crystal & space group & theory & HSE06 hole DOS mass [m_e] \\
\hline
Th$_{3}$AsN$_{3}$ & R-3, #148 & HSE06 with spin-orbit coupling where it matters, at 300 K & 6.49 \\